* Ta3Cr3N (space group Fd-3m), (331) slab, no spin: PBEsol surface formation energy 3.3 J m-2
* wurtzite mercury telluride, (10-12) slab: r2SCAN+rVV10 surface formation energy 0.3 J m-2
* tetraphosphorus heptoxide (space group P21/c), (10-2) slab: r2SCAN+rVV10 surface formation energy 0.2 J m-2
* Ce2Co15Ga2 (space group R-3m), (10-14) surface: r2SCAN surface formation energy 2.0 J m-2
* K2Ag2SnSe4 (space group P2/c), (11-1) slab: r2SCAN+rVV10 surface formation energy 0.4 J m-2
* ZrTi3Ge2 (space group I4mm), (110) slab: r2SCAN surface formation energy 1.8 J m-2
* KNi2Ge2 (space group I4/mmm), (001) slab, no spin: r2SCAN surface formation energy 0.4 J m-2
* Sr4IrO6 (space group R-3c), (13-41) slab: r2SCAN (remark: may be polar) surface formation energy 1.1 J m-2
* CaNiGe2 (space group Cmcm), (100) surface, no spin: PBEsol surface formation energy 1.1 J m-2
* BiSbTeSe2 (space group R3m), (01-18) slab: r2SCAN+rVV10 surface formation energy 0.4 J m-2
* NaCuZrSe3 (space group Pnma), (101) slab: r2SCAN+rVV10 surface formation energy 0.6 J m-2
* lithium iron nitride (space group Ibam), (121) slab: r2SCAN surface formation energy 0.9 J m-2
* sodium sulfite (space group P-3), (0001) slab: r2SCAN surface formation energy 0.3 J m-2
* BaZn11 (space group I41/amd), (411) slab: r2SCAN surface formation energy 1.1 J m-2
* MgCu2Ge2 (space group I4/mmm), (001) slab: r2SCAN surface formation energy 0.9 J m-2
* P4O3S6 (space group P21/m), (20-1) surface: r2SCAN+rVV10 surface formation energy 0.1 J m-2